Calculated properties

Q: What does r2SCAN+D3(BJ) give for HfSn3S4Se2Te2 (Cm)?
A: The mean distance from Hf to its 6 nearest neighbours is 2.696 Å and the mean distance from Sn to its 6 nearest neighbours is 2.706 Å.

Q: What does r2SCAN+D3(BJ) give for Hf3TiS2Se4Te2 (Cm)?
A: The mean distance from Hf to its 6 nearest neighbours is 2.683 Å and the mean distance from Ti to its 6 nearest neighbours is 2.584 Å.

Task: estimate the r2SCAN result for PbHf2ZrO7 (P21/m).
Answer: mean distance from Hf to its 6 nearest neighbours 2.087 Å

Task: estimate the r2SCAN result for HfGeO4 (P21/c).
Answer: mean distance from Hf to its 6 nearest neighbours 2.067 Å

Q: What does r2SCAN give for monoclinic BHfN4Zr4 (Cm, #8)?
A: The mean distance from Hf to its 6 nearest neighbours is 2.293 Å and the mean distance from Zr to its 6 nearest neighbours is 2.323 Å.

Q: What does r2SCAN give for triclinic Cd4Hf3O12Sn (P-1, #2)?
A: The mean distance from Hf to its 6 nearest neighbours is 2.078 Å.